With PBE, from the optical spectrum, we obtain for intermetallic Y2Zn2In in P4/mbm, no. 127 (wavelength: 300, thickness: 10) a plasma energy of the free electrons of 3.58 eV.
With r2SCAN, from the optical spectrum, we obtain for LiAgAu2 in P4/mmm a plasma energy of the free electrons of 7.52 eV.